DFT results

We ran r2SCAN on Hg1 N1 Sc3 (Pm-3m, no. 221) and found that its shear modulus is 95 GPa and its Young's modulus is 225 GPa.

When Ca4 O11 Ti4 (P1, no. 1) is calculated with r2SCAN, the shear modulus is 86 GPa and the Young's modulus is 219 GPa.